- YZrRu4 [F-43m]: r2SCAN 4d orbital population per Y atom (occupied states) 2.1, occupied Y 4d band center relative to the Fermi level -2.53 eV, 4d orbital population per Zr atom (occupied states) 2.8, occupied Zr 4d band center relative to the Fermi level -2.33 eV, 4d orbital population per Ru atom (occupied states) 7.2, occupied Ru 4d band center relative to the Fermi level -2.72 eV